DFT results

- underdense amorphous InGaZnO4 of density 5.24 g/cm³, O atom (bonded to 1 In, 1 Ga and 2 Zn at 1.90 to 2.33 Å), quenched structure 2, no defects: r²SCAN (remark: such values missed their lab check; a learned potential made the glass) ¹⁷O quadrupole coupling C_Q (eQV_zz/h) 1.59 MHz, asymmetry parameter η of the electric field gradient tensor 0.89
- In-Zn-O in the amorphous phase (In:Zn at. ratio 1:3), O atom (bonded to 1 In and 3 Zn at 1.95 to 2.21 Å), quenched structure 2, no defects: HSE06 on r²SCAN geometries (remark: such values missed their lab check; a learned potential made the glass) ¹⁷O quadrupole coupling C_Q (eQV_zz/h) -2.32 MHz
- In-Ga-O in the amorphous phase (In:Ga at. ratio 1:2), O atom (bonded to 3 Ga; 3.46 Å from the defect) at interstitial H (charge -1; as H on metal; nearest metals In at 1.8 Å, Ga at 2.1 Å, Ga at 3.1 Å, Ga at 3.4 Å and Ga at 3.7 Å): LAK on r²SCAN geometries (remark: such values missed their lab check; a learned potential made the glass; usually not the lowest form at this charge) ¹⁷O quadrupole coupling C_Q (eQV_zz/h) 4.61 MHz
- amorphous In-Ga-Zn oxide (In:Ga:Zn = 10:1:1), O atom (bonded to 3 In; 3.10 Å from the defect) at interstitial H (charge +1; as a hydroxyl; nearest metals In at 2.5 Å, In at 2.6 Å, Zn at 2.8 Å, In at 3.1 Å and Ga at 3.3 Å): HSE06 on r²SCAN geometries (remark: such values missed their lab check; a learned potential made the glass) ¹⁷O quadrupole coupling C_Q (eQV_zz/h) 2.53 MHz
- Ga2O3 in the amorphous state, O atom (bonded to 3 Ga; 2.65 Å from the defect) at interstitial H (charge -1; as H on metal; nearest metals Ga at 1.6 Å, Ga at 2.0 Å, Ga at 2.7 Å, Ga at 2.8 Å and Ga at 3.2 Å): LAK on r²SCAN geometries (remark: such values missed their lab check; a learned potential made the glass; usually not the lowest form at this charge) ¹⁷O quadrupole coupling C_Q (eQV_zz/h) 5.14 MHz
- amorphous In-Ga-Zn oxide (In:Ga:Zn = 4:1:1), O atom (bonded to 3 In; 3.72 Å from the defect) at interstitial H (charge -1; as a hydroxyl; nearest metals Zn at 2.2 Å, In at 2.4 Å, In at 2.6 Å, Ga at 2.7 Å and Zn at 3.2 Å): HSE06 on r²SCAN geometries (remark: such values missed their lab check; a learned potential made the glass; the structure isn't a minimum in HSE06; metals trap two of the electrons, and in HSE06 such forms are almost never as stable as charge +1; includes a lasting rearrangement of the glass) ¹⁷O quadrupole coupling C_Q (eQV_zz/h) 5.57 MHz
- amorphous mixed oxide of indium, gallium and zinc in the atomic proportions 2:2:1, O atom (bonded to 1 In, 2 Ga and 1 Zn at 1.88 to 2.26 Å), quenched structure 6, no defects: r²SCAN with semicore states (remark: such values missed their lab check; a learned potential made the glass; the sign means little, as η is near 1) ¹⁷O quadrupole coupling C_Q (eQV_zz/h) 3.09 MHz
- amorphous In-Ga-Zn oxide (In:Ga:Zn = 3:2:1), O atom (of a hydroxyl; neighbours Ga at 2.15 Å (which has 6 O), In at 2.26 Å (5 O), In at 2.40 Å (5 O); H at 0.998 Å; 1.0 Å from the defect) at interstitial H (charge -1; as a hydroxyl; nearest metals Ga at 2.4 Å, Zn at 2.6 Å, In at 2.7 Å, Ga at 2.8 Å and In at 2.9 Å): LAK on r²SCAN geometries (remark: such values missed their lab check; a learned potential made the glass; it may ionize in a larger cell; metals trap two of the electrons, and in HSE06 such forms are almost never as stable as charge +1) ¹⁷O quadrupole coupling C_Q (eQV_zz/h) -4.77 MHz, asymmetry parameter η of the electric field gradient tensor 0.58
- amorphous mixed oxide of indium, gallium and zinc in the atomic proportions 5:1:3, O atom (bonded to 2 In, 1 Ga and 1 Zn at 1.85 to 2.37 Å), quenched structure 1, no defects: HSE06 on r²SCAN geometries (remark: such values missed their lab check; a learned potential made the glass; the sign means little, as η is near 1) ¹⁷O quadrupole coupling C_Q (eQV_zz/h) -1.16 MHz
- amorphous mixed oxide of indium, gallium and zinc in the atomic proportions 2:1:2, O atom (bonded to 1 In and 3 Zn at 1.99 to 2.24 Å), quenched structure 3, no defects: LAK on r²SCAN geometries (remark: such values missed their lab check; a learned potential made the glass) ¹⁷O quadrupole coupling C_Q (eQV_zz/h) -3.33 MHz
- amorphous In-Ga-Zn oxide (In:Ga:Zn = 2:1:1), O atom (bonded to 2 In and 1 Ga; 3.42 Å from the defect) at an O vacancy (charge 0; the missing O was bonded to 3 In and 1 Zn; nearest metals Zn at 1.7 Å, In at 1.8 Å, In at 2.2 Å, In at 2.6 Å and Zn at 3.5 Å): HSE06 on r²SCAN geometries (remark: such values missed their lab check; a learned potential made the glass) ¹⁷O quadrupole coupling C_Q (eQV_zz/h) 5.14 MHz
- amorphous mixed oxide of indium, gallium and zinc in the atomic proportions 1:3:2, O atom (bonded to 2 In and 1 Ga; 3.69 Å from the defect) at an O vacancy (charge 0; the missing O was bonded to 2 Ga and 1 Zn; nearest metals Ga at 1.6 Å, Ga at 1.7 Å, Zn at 1.8 Å, Ga at 3.7 Å and Zn at 3.9 Å): HSE06 on r²SCAN geometries (remark: such values missed their lab check; a learned potential made the glass) ¹⁷O quadrupole coupling C_Q (eQV_zz/h) -4.20 MHz